First-principles data

When Pd<sub>6</sub>Ge<sub>2</sub>Si (space group No. 189) is calculated with PET-MAD-S 1.6 (machine-learned potential), the cell volume per atom is 14.7 Å^3/atom.